{"formula": "Sc3La2P4As", "sg": "#44", "case": "under biaxial strain of +2.4% in the (010) plane, other dimensions fixed", "xc": "CHGNet 0.3.0 (machine-learned potential)", "remark": "without LO-TO splitting", "ω_max(Γ) [cm^-1]": 242}
{"formula": "GaPd2Y", "sg": "#194", "case": "at 9 GPa", "xc": "PBEsol", "remark": "without LO-TO splitting", "ω_max(Γ) [cm^-1]": 223}